compound & symmetry & case & method & remark & result \\
\hline
AlAg$_2$ & P4/nmm & indium-on-silver substitution (next to 12 Ag), 1 in 16 & HSE06 hybrid DFT & doubtful & density of states within about 0.4 eV of the Fermi level 0.316 states/eV per atom \\
Ru$_4$TaTi$_3$ (110) & P4/mmm & 8.7 Å film & HSE06 hybrid DFT & doubtful: it includes the strain energy of another functional's geometry & surface energy 2.8 J/m2 \\